DFT (PBEsol) predicts that lanthanum indium oxide (P2₁/m) has a formation energy per atom of -2.55 eV per atom.

HSE06 hybrid DFT predicts that ScZr2MgN (P4/mmm) has a lowest optical phonon frequency at Γ (imaginary shown as negative) of 192.0 cm-1.

DFT (PBEsol) predicts that ordered In₀.₄Al₀.₆As₀.₆P₀.₄ (R3m) has a harmonic mean of the directional hole effective masses of 0.204 m_e.

SevenNet-0 (machine-learned potential) gives ordered Cd₀.₂₅Mg₀.₇₅S (R3m) (under an applied pressure of 0.5 GPa) a lowest optical phonon frequency at Γ (imaginary shown as negative) of 46.93 cm-1.

r2SCAN+D3(BJ) predicts that 3R-WS2 (R3m) (+2.4% uniaxial strain along [1-100], other dimensions held) has a strain energy of 7.761 meV/atom and an axial stress under uniaxial loading (tensile positive) of 5.745 GPa.

r2SCAN+D3(BJ) gives CsKSe (F4̄3m) a mean atomic volume of 43.5 Å3/atom.

HSE06 hybrid DFT predicts that Na₅Al₂ (R3̄m) has a bulk modulus B of 17 GPa.

optB88-vdW gives NaIrF₆ (R3̄) a magnetic moment per atom of 0.25 μB/atom.

r2SCAN meta-GGA gives BaSi₆N₈O (Imm2) (biaxially strained by -1.2% in the (001) plane) a mean atomic volume of 11.7 Å3/atom.

TM predicts that MgBeZn2S4 (P3m1) (remark: doubtful: the cell isn't fully relaxed) has a mean atomic volume of 18.8 Å3/atom.

LAK predicts that V₂Ir₃Ga (P4/mmm) has a N(E) within ~0.2 eV of E_F of 0.786 states/eV per atom.

r2SCAN meta-GGA gives Ag₈CuNi (Cmmm) a lowest optical phonon frequency at Γ (imaginary shown as negative) of 67.27 cm-1.

PBEsol on HSE06 bands + SOC predicts that HgAlSbTe (R3m) has a mean mobility of electrons over crystal directions at 300 K of 3238 cm² V⁻¹ s⁻¹, an in-plane (basal) electron mobility at 300 K of 2896 cm² V⁻¹ s⁻¹, an electron mobility μ_e in the c direction at 300 K of 3922 cm² V⁻¹ s⁻¹, a directionally averaged hole mobility at 300 K of 349.0 cm² V⁻¹ s⁻¹, a hole drift mobility μ_p (⊥ c, T = 300 K) of 433.6 cm² V⁻¹ s⁻¹ and a 300 K hole mobility along the crystallographic c axis of 179.8 cm² V⁻¹ s⁻¹.

r2SCAN meta-GGA gives CsRb₂NbSe₃Te (Cm) a mean atomic volume of 40.1 Å3/atom.

HSE06 hybrid DFT gives AuCrSe2 (R3m) a formation energy per atom of -0.47 eV per atom.

r2SCAN meta-GGA gives YSc₅WO₁₂ (P1) a calculated bandgap of 3.66 eV.

DFT (PBEsol) gives RhAl₃ (P6₃/mmc) a bulk modulus B of 144 GPa.

HSE06+D3 gives BiSbTe₂Br₂ (Pm) (in the BiSbTe₂I₂ lattice) a lowest optical phonon frequency at Γ (imaginary shown as negative) of 42.42 cm-1.

r2SCAN+D3(BJ) predicts that CaThBr₆ (C2/m) has a crystal density of 4.376 g/cm^3, a mean nearest-neighbour (NN) spacing of 2.846 Å, an a of 7.109 Å, a lattice parameter b of 11.81 Å, a c-axis lattice parameter of 7.100 Å and a conventional unit cell angle β of 107.0 °.

HSE06+D3(BJ) gives ZrTiVS₆ (Cm) a largest single-site spin moment (m_max) of 1.042 μB.

DFT-LDA predicts that ordered AlTe₀.₅S₀.₅ (R3m) has a mean atomic volume of 20.5 Å3/atom.

optB88-vdW predicts that Sr₂LaTaO₆ (C2/m) has a harmonic mean of the directional hole effective masses of 3.073 m_e.

PBEsol+SOC gives Sc₄FeRu₃ (Im3̄m) a calculated bandgap of 0.00 eV.

DD-RSH-CAM gives KTl₂NbSe₄ (I4̄2m) a calculated lowest direct bandgap of 2.965 eV.